Calculated properties

| Crystal | Space group | System | Theory | Remark | Isotropic component of the aluminum-27 hyperfine interaction [MHz] | Axial part b of the aluminum-27 hyperfine interaction (A∥ = A$_{iso}$ + 2b) [MHz] |
|---|---|---|---|---|---|---|
| wurtzite AlN | P63mc | Sc on Al's site next to interstitial N, charge +1, spin 1, about Cs symmetry, nucleus: Al with 4 N at 1.86 to 1.90 Å, 4.34 Å from the atom with the most spin, mean of 2 alike | r2SCAN on HSE06 geometries | the isotropic part lacks core polarization | 3.90 | 0.58 |
| α-aluminum oxide | R$\bar{3}$c | O–Si complex (O$_\text{i}$–Si$_\text{Al}$), charge 0, spin 1/2, about C1 symmetry, nucleus: Al with 6 O at 1.83 to 2.03 Å, 1.85 Å from the atom with the most spin | DD-PBE0 on HSE06 geometries | this charge is never the stable one; the isotropic part lacks core polarization | -13.8 | 0.76 |